First-principles data

ScY7Si8 (C2/m, No. 12), near configuration by SevenNet-l3i5 (machine-learned potential) => defect pairing energy (negative when pairing is favourable) -0.028 eV
Au11AgNb4 (Cm, No. 8), distant pair by PET-OMAD-S (machine-learned potential) => defect pairing energy (negative when pairing is favourable) -0.426 eV
La4Ni3CO7 (C2), middle pair by DFT-PBEsol (remark: doubtful: the reference from which the result counts may be unsound) => defect pairing energy (negative when pairing is favourable) -0.501 eV
Nb2HgTl5S8 (C2, No. 5), intermediate defect pair by DFT-PBEsol => defect pairing energy (negative when pairing is favourable) -0.835 eV
Y8SbB18 (C2/c, No. 15), distant pair by DFT-r2SCAN (remark: doubtful) => defect pairing energy (negative when pairing is favourable) 0.267 eV
Au3Pd22Cu2Y9 (P1, No. 1), intermediate defect pair by DFT-r2SCAN (remark: doubtful: the reference from which the result counts may be unsound) => defect pairing energy (negative when pairing is favourable) 0.023 eV
WSc7Si16 (Cc, No. 9), distant pair by DFT-HSE06 (remark: doubtful: it includes the strain energy of another functional's geometry) => defect pairing energy (negative when pairing is favourable) 0.040 eV
BiPt8PdSc2 (Cm, No. 8), near configuration by HISS (remark: doubtful: it includes the strain energy of another functional's geometry) => defect pairing energy (negative when pairing is favourable) -0.332 eV
Nb2Ti8C7N (Pm, No. 6), intermediate defect pair by GFN1-xTB (tight binding) => defect pairing energy (negative when pairing is favourable) 0.035 eV
Pb7CaSe8 (Fmm2, No. 42), near configuration by SevenNet-l3i5 (machine-learned potential) => defect pairing energy (negative when pairing is favourable) -0.018 eV
Ga9TeSe5S3 (P31m, No. 157), near configuration by DFT (LDA) (remark: doubtful: it includes the strain energy of another functional's geometry) => defect pairing energy (negative when pairing is favourable) 0.126 eV
Zn12Hg3S3As2Se10 (Cm, No. 8), near configuration by r2SCAN+D4 (remark: doubtful) => defect pairing energy (negative when pairing is favourable) -0.223 eV
Zn3Mn3Ba3Se8S (P1, No. 1), intermediate defect pair by r2SCAN+rVV10 (remark: not the ground state; doubtful: it includes the strain energy of another functional's geometry) => defect pairing energy (negative when pairing is favourable) 0.012 eV
In3Sn2Mg19 (P1, No. 1), near configuration by r2SCAN+D3(BJ) (remark: doubtful) => defect pairing energy (negative when pairing is favourable) 0.187 eV
Ga6Al2P2SiSb5 (P1), close pair by WC (remark: doubtful: it includes the strain energy of another functional's geometry) => defect pairing energy (negative when pairing is favourable) 0.174 eV
SrMo6PS7 (P1), close pair by r2SCAN+D3(BJ)+SOC (remark: doubtful: it includes the strain energy of another functional's geometry) => defect pairing energy (negative when pairing is favourable) -1.005 eV
Zn2Si33C35 (P1, No. 1), near configuration by DFT-r2SCAN => defect pairing energy (negative when pairing is favourable) -0.506 eV
Zn4Mg2S5N (Cm, No. 8), intermediate defect pair by r2SCAN+D3(BJ) => defect pairing energy (negative when pairing is favourable) -0.242 eV
AlGe13C2 (Cm), close pair by DFT-HSE06 (remark: doubtful: it includes the strain energy of another functional's geometry) => defect pairing energy (negative when pairing is favourable) 0.751 eV
Ga6AlInSb8 (Pm, No. 6), near configuration by DFT-r2SCAN => defect pairing energy (negative when pairing is favourable) 0.002 eV
Zr6Ni2Si5Ge (P1), far pair by HSE12s (remark: doubtful: it includes the strain energy of another functional's geometry) => defect pairing energy (negative when pairing is favourable) 0.015 eV
SnPd7Te8 (P3m1), close pair by MACE-MPA-0 (machine-learned potential) => defect pairing energy (negative when pairing is favourable) -0.053 eV
CdAl7In6Mg2Sr4 (P-42m, No. 111), distant pair by OFR2 (remark: doubtful: it includes the strain energy of another functional's geometry) => defect pairing energy (negative when pairing is favourable) 0.093 eV
Zn4Hg2InCd5S12 (P3m1, No. 156), intermediate defect pair by r2SCAN+D3(BJ) (remark: doubtful: it includes the strain energy of another functional's geometry) => defect pairing energy (negative when pairing is favourable) 0.083 eV